Computed values

gas-phase dissociative electron attachment e⁻ + SiH2Et2 → SiHEt2 + H⁻ / r2SCAN-D4//ωB97X-D3(BJ) (remark: not checked against measurements) / thermochemical threshold E_th(0 K) 3.09 eV
gas-phase dissociative electron attachment e⁻ + CH2OMe → OCH3 + CH2⁻, parent molecule: methoxymethyl radical / B2GP-PLYP-D3(BJ)//ωB97X-D3(BJ) (remark: not checked against measurements) / thermochemical threshold E_th(0 K) 3.57 eV